First-principles data

At the DFT (PBEsol) level, a neutral vacancy on the Au sublattice (site 2 of 2) in Au3Pd12Mn (P4/mmm, No. 123) (32-atom supercell) (remark: doubtful) shows a cell spin magnetic moment of 9.529 μ_B.
At the r2SCAN meta-GGA level, Mn substituting for Ge in Zr3GeO8 (I-42m) (1 in 4) shows a cell spin magnetic moment of 3 μ_B and a maximum site-projected spin moment of 2.518 μ_B.
According to r²SCAN+rVV10, a neutral Mo vacancy (next to 5 S and 1 Te) in a sheet of Mo4S5Se2Te (36-atom cell) (remark: doubtful: the moment doesn't fit the electron count, so bands are partly filled on this k-mesh) has a cell spin magnetic moment of 1.508 μ_B and a maximum site-projected spin moment of 0.300 μ_B.
According to AM05, a neutral Rb vacancy in RbNaMg2P2 (P4mm) (24-atom cell) (remark: doubtful: the moment doesn't fit the electron count, so bands are partly filled on this k-mesh) has a cell spin magnetic moment of 0.636 μ_B and a maximum site-projected spin moment of 0.040 μ_B.
At the DFT (PBEsol) level, a neutral H interstitial in BaHOCl (Pnma) (32-atom cell) shows a cell spin magnetic moment of 1 μ_B and a maximum site-projected spin moment of 0.061 μ_B.
According to DFT (PBEsol), an In dopant on a Zn site (next to 4 Se) in ordered Hg0.25Zn0.75Se0.5Te0.5 (P3m1, No. 156) (1-in-12 replacement) (remark: doubtful: the moment doesn't fit the electron count, so bands are partly filled on this k-mesh) has a cell spin magnetic moment of 0.556 μ_B and a maximum site-projected spin moment of 0.115 μ_B.
According to r²SCAN+D4, a Cd dopant on a Si site (site 1 of 8) in 24R-SiC (R3m, No. 160) (4.17% Cd substitution) has a cell spin magnetic moment of 2 μ_B and a maximum site-projected spin moment of 0.276 μ_B.
At the DFT (PBEsol) level, a Pb dopant on a Na site in NaRbS (P4/nmm, No. 129) (1-in-8 replacement) shows a cell spin magnetic moment of 0.923 μ_B and a maximum site-projected spin moment of 0.164 μ_B.
At the r²SCAN+D3(BJ) level, neutral Cu in an interstitial position in HgNO3I (Pnma, No. 62) (48-atom supercell) shows a cell spin magnetic moment of 1 μ_B and a maximum site-projected spin moment of 0.180 μ_B.
At the DFT (PBEsol) level, Al substituting for Ge in GeO2 (I-4) (1 in 12) shows a cell spin magnetic moment of 1 μ_B and a maximum site-projected spin moment of 0.276 μ_B.
According to r2SCAN meta-GGA, B substituting for C in Y2CN2O2 (P63/mmc) (1 in 6) has a cell spin magnetic moment of 1 μ_B and a maximum site-projected spin moment of 0.205 μ_B.
At the r2SCAN meta-GGA level, a Ta dopant on a Zn site in 2H-ZnSe (4.17% Ta substitution) (remark: doubtful: the moment doesn't fit the electron count, so bands are partly filled on this k-mesh) shows a cell spin magnetic moment of 2.75 μ_B and a maximum site-projected spin moment of 1.475 μ_B.
At the MS1 level, a neutral vacancy on the Ir sublattice in IrFr4O4 (C2/m, No. 12) (36-atom supercell) (remark: not the ground state; doubtful: the moment doesn't fit the electron count, so bands are partly filled on this k-mesh) shows a cell spin magnetic moment of 8.591 μ_B and a maximum site-projected spin moment of 1.190 μ_B.
According to r²SCAN+rVV10, a Ta dopant on an Ag site in AlAgS2 (P3m1, No. 156) (1-in-9 replacement) has a cell spin magnetic moment of 3.976 μ_B and a maximum site-projected spin moment of 1.503 μ_B.
At the TASK level, Ag substituting for Cu in Rb2NaCuF6 (Fm-3m) (1 in 4) shows a cell spin magnetic moment of 4 μ_B and a maximum site-projected spin moment of 1.142 μ_B.
At the r²SCAN+rVV10 level, a Hf dopant on a Cu site in CuBC4N4 (P-43m, No. 215) (1-in-4 replacement) shows a cell spin magnetic moment of 1 μ_B and a maximum site-projected spin moment of 0.210 μ_B.